We ran r²SCAN on Pr3UO6Cl3 (P6_3/m, No. 176) (at a temperature of 300 K) and found that its median speed (heat carriers along the best direction) is 1.9 km/s and its median lifetime (heat carriers along the best direction) is 5.2 ps.